ωB97X-D3(BJ) gives gaseous NbF5⁻ (doublet, anion of: niobium pentafluoride) a Hirshfeld charge on the Nb atom of 0.79 e, a least positive Hirshfeld charge on one F atom of -0.40 e, a most positive Hirshfeld charge on one F atom of -0.31 e, a Hirshfeld spin population on the Nb atom of 0.83, a lowest Hirshfeld spin population on one F atom of 0.00 and a highest Hirshfeld spin population on one F atom of 0.06.

ωB97X-D3(BJ) predicts that gaseous Nb(SH)4 (name: tetrakis(sulfanyl)niobium) has a Hirshfeld charge on the Nb atom of 0.54 e, a Hirshfeld charge on each sulfanyl ligand of -0.14 e, a Hirshfeld spin population on the Nb atom of 0.82, a lowest Hirshfeld spin population on one sulfanyl ligand of 0.04 and a highest Hirshfeld spin population on one sulfanyl ligand of 0.05.

ωB97X-D3(BJ) predicts that gaseous NbI⁺ (quartet, cation of: niobium monoiodide) has a Hirshfeld charge on the Nb atom of 0.88 e, a Hirshfeld charge on the I atom of 0.12 e, a Hirshfeld spin population on the Nb atom of 3.00 and a Hirshfeld spin population on the I atom of -0.01.

ωB97X-D3(BJ) predicts that gaseous Nb(NEt2)⁻ (quartet, anion of: (diethylamido)niobium) has a Hirshfeld charge on the Nb atom of -0.58 e, a Hirshfeld charge on the diethylamido ligand of -0.42 e, a Hirshfeld spin population on the Nb atom of 2.89 and a Hirshfeld spin population on the diethylamido ligand of 0.11.

ωB97X-D3(BJ) predicts that gaseous NbOCl2⁻ (triplet, anion of: dichlorooxoniobium) (remark: a ground state's spin is unsure) has a Hirshfeld charge on the Nb atom of 0.36 e, a Hirshfeld charge on the O atom of -0.52 e, a Hirshfeld charge on each Cl atom of -0.42 e, a Hirshfeld spin population on the Nb atom of 1.87, a Hirshfeld spin population on the O atom of -0.02 and a Hirshfeld spin population on each Cl atom of 0.07.

ωB97X-D3(BJ) gives gaseous NbCl3 (name: niobium trichloride) a Hirshfeld charge on the Nb atom of 0.60 e, a least positive Hirshfeld charge on one Cl atom of -0.21 e, a most positive Hirshfeld charge on one Cl atom of -0.17 e, a Hirshfeld spin population on the Nb atom of 1.82, a lowest Hirshfeld spin population on one Cl atom of 0.02 and a highest Hirshfeld spin population on one Cl atom of 0.08.

ωB97X-D3(BJ) predicts that gaseous NbOCl⁺ (doublet, cation of: chlorooxoniobium) has a Hirshfeld charge on the Nb atom of 1.27 e, a Hirshfeld charge on the O atom of -0.24 e, a Hirshfeld charge on the Cl atom of -0.03 e, a Hirshfeld spin population on the Nb atom of 0.99, a Hirshfeld spin population on the O atom of -0.02 and a Hirshfeld spin population on the Cl atom of 0.04.

ωB97X-D3(BJ) predicts that gaseous NbF5(PH3)⁺ (doublet, in loosely held pieces, cation of: pentafluoro(phosphine)niobium) (remark: DFT may falsely share the charge between the ion's pieces) has a Hirshfeld charge on the Nb atom of 1.22 e, a least positive Hirshfeld charge on one F atom of -0.23 e, a most positive Hirshfeld charge on one F atom of -0.18 e, a Hirshfeld spin population on the Nb atom of 0.01, a lowest Hirshfeld spin population on one F atom of 0.00 and a highest Hirshfeld spin population on one F atom of 0.10.

ωB97X-D3(BJ) predicts that gaseous NbCl5(NH3)⁺ (doublet, cation of: amminepentachloroniobium) has a Hirshfeld charge on the Nb atom of 0.75 e, a least positive Hirshfeld charge on one Cl atom of -0.04 e, a most positive Hirshfeld charge on one Cl atom of 0.03 e, a Hirshfeld charge on the ammine ligand of 0.28 e, a Hirshfeld spin population on the Nb atom of 0.01 and a lowest Hirshfeld spin population on one Cl atom of 0.00.

ωB97X-D3(BJ) predicts that gaseous NbCl5(PH3)⁺ (doublet, in loosely held pieces, cation of: pentachloro(phosphine)niobium) (remark: DFT may falsely share the charge between the ion's pieces) has a Hirshfeld charge on the Nb atom of 0.77 e, a least positive Hirshfeld charge on one Cl atom of -0.10 e, a most positive Hirshfeld charge on one Cl atom of -0.03 e, a Hirshfeld spin population on the Nb atom of 0.02, a lowest Hirshfeld spin population on one Cl atom of 0.01 and a highest Hirshfeld spin population on one Cl atom of 0.28.

ωB97X-D3(BJ) gives gaseous NbI5⁻ (doublet, anion of: niobium pentaiodide) a Hirshfeld charge on the Nb atom of 0.36 e, a least positive Hirshfeld charge on one I atom of -0.33 e, a most positive Hirshfeld charge on one I atom of -0.21 e, a Hirshfeld spin population on the Nb atom of 0.83, a lowest Hirshfeld spin population on one I atom of -0.01 and a highest Hirshfeld spin population on one I atom of 0.06.

ωB97X-D3(BJ) gives gaseous Nb(NtBu)H3 (name: (tert-butylimido)trihydridoniobium) a Hirshfeld charge on the Nb atom of 0.69 e, a Hirshfeld charge on the tert-butylimido ligand of -0.16 e and a Hirshfeld charge on each lone H on the central Nb of -0.18 e.

ωB97X-D3(BJ) gives gaseous NbH2 (name: niobium dihydride) a Hirshfeld charge on the Nb atom of 0.41 e, a least positive Hirshfeld charge on one H atom of -0.21 e, a most positive Hirshfeld charge on one H atom of -0.20 e, a Hirshfeld spin population on the Nb atom of 2.97, a lowest Hirshfeld spin population on one H atom of 0.01 and a highest Hirshfeld spin population on one H atom of 0.02.

ωB97X-D3(BJ) gives gaseous Nb(OH)2⁺ (triplet, cation of: dihydroxoniobium) a Hirshfeld charge on the Nb atom of 1.20 e, a Hirshfeld charge on each hydroxo ligand of -0.10 e, a Hirshfeld spin population on the Nb atom of 2.01 and a Hirshfeld spin population on each hydroxo ligand of -0.01.

ωB97X-D3(BJ) predicts that gaseous Nb(NMe2)⁺ (quartet, cation of: (dimethylamido)niobium) has a Hirshfeld charge on the Nb atom of 0.85 e, a Hirshfeld charge on the dimethylamido ligand of 0.15 e, a Hirshfeld spin population on the Nb atom of 2.94 and a Hirshfeld spin population on the dimethylamido ligand of 0.06.

ωB97X-D3(BJ) predicts that gaseous NbF5(C2H4) (name: (ethylene)pentafluoroniobium) has a Hirshfeld charge on the Nb atom of 1.07 e, a least positive Hirshfeld charge on one F atom of -0.24 e, a most positive Hirshfeld charge on one F atom of -0.21 e and a Hirshfeld charge on the ethylene ligand of 0.13 e.

ωB97X-D3(BJ) gives gaseous NbEtCl4⁻ (doublet, anion of: tetrachloro(ethyl)niobium) a Hirshfeld charge on the Nb atom of 0.57 e, a Hirshfeld charge on the ethyl ligand of -0.25 e, a least positive Hirshfeld charge on one Cl atom of -0.36 e, a most positive Hirshfeld charge on one Cl atom of -0.29 e, a Hirshfeld spin population on the Nb atom of 0.82 and a Hirshfeld spin population on the ethyl ligand of 0.02.

ωB97X-D3(BJ) gives gaseous NbH3⁺ (doublet, cation of: niobium trihydride) a Hirshfeld charge on the Nb atom of 1.19 e, a least positive Hirshfeld charge on one H atom of -0.07 e, a most positive Hirshfeld charge on one H atom of -0.06 e, a Hirshfeld spin population on the Nb atom of 1.00, a lowest Hirshfeld spin population on one H atom of -0.01 and a highest Hirshfeld spin population on one H atom of 0.00.

ωB97X-D3(BJ) predicts that gaseous NbI2⁻ (quintet, anion of: niobium diiodide) has a Hirshfeld charge on the Nb atom of -0.08 e, a Hirshfeld charge on each I atom of -0.46 e, a Hirshfeld spin population on the Nb atom of 3.75 and a Hirshfeld spin population on each I atom of 0.13.

ωB97X-D3(BJ) gives gaseous NbOF (name: fluorooxoniobium) a Hirshfeld charge on the Nb atom of 0.72 e, a Hirshfeld charge on the O atom of -0.41 e, a Hirshfeld charge on the F atom of -0.31 e, a Hirshfeld spin population on the Nb atom of 1.97, a Hirshfeld spin population on the O atom of -0.01 and a Hirshfeld spin population on the F atom of 0.04.

ωB97X-D3(BJ) gives gaseous NbF5(C2H4)⁻ (doublet, anion of: (ethylene)pentafluoroniobium) a Hirshfeld charge on the Nb atom of 0.79 e, a least positive Hirshfeld charge on one F atom of -0.37 e, a most positive Hirshfeld charge on one F atom of -0.31 e, a Hirshfeld charge on the ethylene ligand of -0.10 e, a Hirshfeld spin population on the Nb atom of 0.58 and a lowest Hirshfeld spin population on one F atom of 0.00.

ωB97X-D3(BJ) predicts that gaseous Nb(NMe2)3⁻ (quartet, anion of: tris(dimethylamido)niobium) (remark: a ground state's spin is unsure) has a Hirshfeld charge on the Nb atom of 0.39 e, a Hirshfeld charge on each dimethylamido ligand of -0.46 e, a Hirshfeld spin population on the Nb atom of 2.51 and a Hirshfeld spin population on each dimethylamido ligand of 0.16.

ωB97X-D3(BJ) gives gaseous NbO2(OH) (name: hydroxodioxoniobium) a Hirshfeld charge on the Nb atom of 1.10 e, a Hirshfeld charge on each lone O on the central Nb of -0.44 e and a Hirshfeld charge on the hydroxo ligand of -0.22 e.

ωB97X-D3(BJ) predicts that gaseous NbF5(NH3)⁻ (doublet, anion of: amminepentafluoroniobium) has a Hirshfeld charge on the Nb atom of 0.70 e, a least positive Hirshfeld charge on one F atom of -0.41 e, a most positive Hirshfeld charge on one F atom of -0.34 e, a Hirshfeld charge on the ammine ligand of 0.18 e, a Hirshfeld spin population on the Nb atom of 0.82 and a lowest Hirshfeld spin population on one F atom of 0.00.

ωB97X-D3(BJ) predicts that gaseous Nb(NtBu)(NEt2)3⁺ (doublet, cation of: (tert-butylimido)tris(diethylamido)niobium (TBTDEN)) has a Hirshfeld charge on the Nb atom of 0.77 e, a Hirshfeld charge on the tert-butylimido ligand of -0.16 e, a least positive Hirshfeld charge on one diethylamido ligand of -0.01 e, a most positive Hirshfeld charge on one diethylamido ligand of 0.37 e, a Hirshfeld spin population on the Nb atom of -0.06 and a Hirshfeld spin population on the tert-butylimido ligand of 0.12.

ωB97X-D3(BJ) gives gaseous NbO(NH2)3 (name: triamidooxoniobium) (remark: a structure keeps a stray imaginary mode) a Hirshfeld charge on the Nb atom of 0.90 e, a Hirshfeld charge on the O atom of -0.41 e and a Hirshfeld charge on each amido ligand of -0.16 e.

ωB97X-D3(BJ) gives gaseous NbH2⁺ (quintet, rearranged, cation of: niobium dihydride) a Hirshfeld charge on the Nb atom of 0.86 e, a Hirshfeld charge on each H atom of 0.07 e, a Hirshfeld spin population on the Nb atom of 3.85 and a Hirshfeld spin population on each H atom of 0.08.

ωB97X-D3(BJ) predicts that gaseous NbF2Cl⁻ (quartet, anion of: chlorodifluoroniobium) (remark: a ground state's spin is unsure) has a Hirshfeld charge on the Nb atom of 0.25 e, a Hirshfeld charge on each F atom of -0.40 e, a Hirshfeld charge on the Cl atom of -0.45 e, a Hirshfeld spin population on the Nb atom of 2.75, a Hirshfeld spin population on each F atom of 0.07 and a Hirshfeld spin population on the Cl atom of 0.10.